DFT results

1. amorphous oxide of Ga and Zn in the atomic ratio 2:1, O atom (of a hydroxyl; neighbours Ga at 2.10 Å (which has 5 O), Ga at 2.10 Å (3 O), Ga at 2.13 Å (5 O); H at 1.010 Å; 1.01 Å from the defect) at interstitial H (charge -1; as a hydroxyl; nearest metals Ga at 2.4 Å, Ga at 2.4 Å, Ga at 2.5 Å, Ga at 2.5 Å and Ga at 2.6 Å): LAK ΔSCF on r2SCAN geometries (remark: a learned potential made the glass; metals trap two of the electrons, and in HSE06 such forms are almost never as stable as charge +1; without the cell's charged background, about 0.2 eV higher per unit of positive charge) O 1s core-level shift (CLS) from the mean O binding energy in the pristine film 1.52 eV
2. ordered Hf₀.₅Zr₀.₅O₂ (Pc), Al_{Zr}, polar orthorhombic phase, Hf and Zr in alternate (001) planes, charge +1, spin 1, about C1 symmetry, nucleus: Al with 6 O at 1.90 to 2.03 Å, part of the defect, 1.95 Å from the atom with the most spin: HSE (remark: a lower, rearranged state exists) ²⁷Al quadrupolar coupling constant 6.31 MHz, quadrupolar asymmetry parameter ηQ 0.50, spin density integrated over the atom's Voronoi cell -0.015 electrons, integrated s spin density inside the atomic PAW sphere -0.005 electrons, l = 1 component of the spin population in the atom's PAW sphere -0.007 electrons, Nd↑ − Nd↓ in the atom's PAW sphere -0.003 electrons